[vdW-DF2] In₆TeS₃Se₂ [#156], As_S (site 2 of 3), sublattice concentration 1/9 (remark: doubtful: it includes the strain energy of another functional's geometry): substitution energy E_sub = 1.50 eV